Calculated properties

At the r²SCAN with a full core hole level, an O atom (neighbours Ga at 1.84 Å (which has 4 O), In at 2.12 Å (4 O), In at 2.16 Å (5 O)) in a-InGaZnO4 cooled at a rate of 270 × 10¹² K/s (quenched structure 7, no defects, broadening of 1 eV, energy axis shifted so the ZnO peak matches experiment) (remark: such values missed their lab check; a learned potential made the glass) shows an onset energy of the oxygen K-edge NEXAFS spectrum at the 0.25 Mb level of 531.87 eV, a spectral centroid Ec of the oxygen K-edge absorption in the range 528 to 548 eV of 538.36 eV, a location of the 1st of 4 maxima in the O K-edge absorption cross-section of 534.0 eV, an O K-edge absorption peak energy (2nd of 4 peaks) of 537.2 eV, an energy of the 3rd of 4 peaks in the O K-edge XAS spectrum of 540.5 eV and an O K-edge XANES peak energy (peak 4 of 4) of 546.4 eV.

At the LAK with a full core hole on r²SCAN geometries level, an O atom (neighbours Ga at 1.84 Å (which has 4 O), Zn at 2.03 Å (5 O), Zn at 2.04 Å (5 O), Zn at 2.04 Å (4 O)) in amorphous Ga-Zn oxide (Ga:Zn = 1:2) (defect-free, quenched sample 1, 1 eV broadening, energy scale calibrated to ZnO's measured peak) (remark: such values missed their lab check; a learned potential made the glass) shows an onset energy of the oxygen K-edge NEXAFS spectrum at the 0.25 Mb level of 532.45 eV, a spectral centroid Ec of the oxygen K-edge absorption in the range 528 to 548 eV of 538.69 eV, a location of the 1st of 2 maxima in the O K-edge absorption cross-section of 537.0 eV and an O K-edge absorption peak energy (2nd of 2 peaks) of 541.5 eV.

At the r²SCAN with half a core hole level, an O atom (neighbours Ga at 1.85 Å (which has 5 O), Ga at 1.91 Å (6 O), In at 2.07 Å (6 O)) in a-In-Ga-O (cation ratio In:Ga = 1:2) (quenched structure 1, no defects, broadening of 1 eV, energy axis shifted so the ZnO peak matches experiment) (remark: such values missed their lab check; a learned potential made the glass) shows an onset energy of the oxygen K-edge NEXAFS spectrum at the 0.25 Mb level of 532.23 eV, a spectral centroid Ec of the oxygen K-edge absorption in the range 528 to 548 eV of 539.51 eV, a location of the 1st of 3 maxima in the O K-edge absorption cross-section of 534.9 eV, an O K-edge absorption peak energy (2nd of 3 peaks) of 540.2 eV and an energy of the 3rd of 3 peaks in the O K-edge XAS spectrum of 544.5 eV.

According to LAK with a full core hole on r²SCAN geometries, an O atom (neighbours Ga at 1.88 Å (which has 4 O), Ga at 1.93 Å (5 O), Zn at 1.94 Å (4 O)) in a-Ga-Zn-O (cation ratio Ga:Zn = 2:1) (quenched structure 6, no defects, broadening of 1 eV, energy axis shifted so the ZnO peak matches experiment) (remark: such values missed their lab check; a learned potential made the glass) has an onset energy of the oxygen K-edge NEXAFS spectrum at the 0.25 Mb level of 532.31 eV, a spectral centroid Ec of the oxygen K-edge absorption in the range 528 to 548 eV of 538.55 eV, a location of the 1st of 3 maxima in the O K-edge absorption cross-section of 534.0 eV, an O K-edge absorption peak energy (2nd of 3 peaks) of 536.7 eV and an energy of the 3rd of 3 peaks in the O K-edge XAS spectrum of 540.2 eV.